Calculated properties

optB88-vdW//r2SCAN+rVV10 run on OH-terminated amorphous HfO2 (6.7 OH nm⁻²), reaction O-H* + MoO2Cl2 → O-MoO2Cl* + HCl at a full inhibitor layer of bis(dimethylamino)dimethylsilane (bound by SiMe2(NMe2)2 + H* → SiC4H12N* + C2H7N; 1.7 per nm²), 1.19 nm² supercell (remark: not checked against measurements; a structure isn't fully relaxed; one patch of a glass that a learned potential made) finished: reaction energy from the separated reactants to the adsorbed products = -0.96 eV
r2SCAN+rVV10 run on bare TiN(100), reaction [C5H7O2]* + Ru(cymene)(chd) → [C5H7O2]Ru(cymene)* + chd (Ru(cymene)(chd) = (1,3-cyclohexadiene)(p-cymene)ruthenium) at a full inhibitor layer of acetylacetone (enol) (bound by Hacac → C5H7O2* + ½ H2; 3.4 per nm²), less one molecule per cell,, 1.78 nm² cell (remark: not checked against measurements; a spectator ligand has slipped on or left its metal) finished: reaction energy to the fully separated products, referenced to the separated reactants = 2.37 eV